[r²SCANh] Sc31GaSe32S16 (C2/m): computed band gap with SOC = 1.48 eV, density = 4.05 g/cc, energy above the lowest-energy combination of other phases = 19 meV atom⁻¹
[hybrid DFT (HSE06)] ZnIn₁₀Al₈SiP₂₀ (P1): computed band gap with SOC = 2.20 eV
[hybrid DFT (HSE06)] Sr₃SnNb₈O₂₄ (C2): computed band gap with SOC = 3.11 eV
[HSE06+D3] Sr19In2Sn19O40 (C2): computed band gap with SOC = 0.66 eV, density = 5.04 g/cc, energy above the lowest-energy combination of other phases = 235 meV atom⁻¹
[hybrid DFT (HSE06)] Mg₁₆AuZr₇O₃₂ (P-1): computed band gap with SOC = 2.12 eV
[hybrid DFT (HSE06)] La₄W₅ReO₂₄ (P1): computed band gap with SOC = 2.13 eV, density = 6.51 g/cc, energy above the lowest-energy combination of other phases = 9 meV atom⁻¹
[r²SCANh] Hf₂₄(CN)CN₂₉ (P1): computed band gap with SOC = 1.68 eV, density = 12.96 g/cc, energy above the lowest-energy combination of other phases = 157 meV atom⁻¹
[r²SCANh] CdAl₁₂Sn₅O₂₄ (P1): computed band gap with SOC = 3.68 eV, density = 3.83 g/cc, energy above the lowest-energy combination of other phases = 170 meV atom⁻¹
[hybrid DFT (HSE06)] Zn₈Sb₁₅IF₆₄ (Cm): computed band gap with SOC = 3.77 eV
[hybrid DFT (HSE06)] ordered BaZr₀.₁₂₅Ti₀.₈₇₅O₃ (I4mm): computed band gap with SOC = 3.34 eV
[hybrid DFT (HSE06)] ordered CuHg₀.₅Zn₁.₅AlTe₄ (C2): computed band gap with SOC = 1.53 eV
[r²SCANh] Ag₈Mg₁₆Ga₇SnPS₃₁ (Cm): computed band gap with SOC = 1.80 eV, density = 3.35 g/cc, energy above the lowest-energy combination of other phases = 44 meV atom⁻¹
[hybrid DFT (HSE06)] Mg₂ZnTe₃O₁₂ (C2/m): computed band gap with SOC = 3.58 eV, density = 5.44 g/cc, energy above the lowest-energy combination of other phases = 55 meV atom⁻¹
[r²SCAN+U] Ba₄Ni₃V(P₂O₇)₄ (P1): computed band gap with SOC = 1.20 eV
[hybrid DFT (HSE06)] AlTi4Ge2AsO16 (Cmmm): computed band gap with SOC = 2.91 eV
[hybrid DFT (HSE06)] Rb₃Ta₃W₁₃S₃₂ (P-6): computed band gap with SOC = 1.93 eV
[r²SCANh] Zn₁₆Ti₁₅WO₄₈ (R3): computed band gap with SOC = 1.34 eV, density = 5.48 g/cc, energy above the lowest-energy combination of other phases = 25 meV atom⁻¹
[hybrid DFT (HSE06)] Nb₃VO₆(SO₄)₄ (P1): computed band gap with SOC = 2.88 eV
[r²SCANh] Zn₁₅Sn₈GeO₃₂ (C2/m): computed band gap with SOC = 1.10 eV, density = 6.41 g/cc, energy above the lowest-energy combination of other phases = 66 meV atom⁻¹
[hybrid DFT (HSE06)] KBa15NpW7O40 (Cm): computed band gap with SOC = 2.86 eV, density = 7.12 g/cc, energy above the lowest-energy combination of other phases = 12 meV atom⁻¹
[r²SCAN+U] Tl₂Ba₅Mn₅(SO₄)₁₂ (P2): computed band gap with SOC = 1.75 eV
[DFT (r2SCAN)] Cs₂₀ReAs₃S₁₆F₈ (Amm2): computed band gap with SOC = 0.94 eV
[hybrid DFT (HSE06)] LiAg₃Mg₄Zn₄Al₄O₁₆ (P1): computed band gap with SOC = 2.66 eV
[hybrid DFT (HSE06)] RbNa₆Zn₈InF₂₄ (R3): computed band gap with SOC = 4.35 eV